DFT results

r2SCAN on HSE06 geometries predicts that a substitutional osmium impurity at the silicon site (Os_Si) in 4H-silicon carbide (P6_3mc) (4H polytype, charge +2, spin 1, on the quasi-cubic site of Si, about C3v symmetry, nucleus: C with 1 Os at 1.94 Å and 3 Si at 1.94 Å, 1.94 Å from the atom with the most spin) (remark: in a test radical the isotropic part was over 25% off the all-electron value) has an isotropic ¹³C hyperfine coupling constant of -3.48 MHz and a dipolar part of the ¹³C hyperfine interaction, (A∥ − A_iso)/2 of -2.09 MHz.
r2SCAN on HSE06 geometries gives a substitutional nitrogen impurity neighboring a substitutional arsenic impurity (N_C–As_C) in cubic diamond (carbon) (charge +1, spin 1/2, about Cs symmetry, nucleus: C with 4 C at 1.49 to 1.55 Å, 1.49 Å from the atom with the most spin) (remark: in a test radical the isotropic part was over 25% off the all-electron value) an isotropic ¹³C hyperfine coupling constant of -16.9 MHz and a dipolar part of the ¹³C hyperfine interaction, (A∥ − A_iso)/2 of 0.74 MHz.